Computed values

- AlGa₂InO₆ (space group Cm, No. 8), -1.5% (010) biaxial strain: SevenNet-l3i5 (machine-learned potential) strain-induced change in total energy 4.868 meV per atom, mean biaxial stress (tension positive) -4.542 GPa
- PtSnTe₄, two-dimensional crystal, in-plane εxx = εyy = +2.4%: MACE-MPA-0 (machine-learned potential) strain-induced change in total energy 9.114 meV per atom, mean normal membrane stress (tension positive) 1.220 N/m
- HfV2MoN4 (space group P2/m), -2.4% biaxial strain in the (001) plane: SevenNet-l3i5 (machine-learned potential) strain-induced change in total energy 18.79 meV per atom, mean biaxial stress (tension positive) -14.16 GPa
- TiSrO₃ (space group Imma, No. 74), uniaxially strained by -1% along [100]: DFT (PBEsol) strain-induced change in total energy 1.167 meV per atom, tension-positive uniaxial stress -2.864 GPa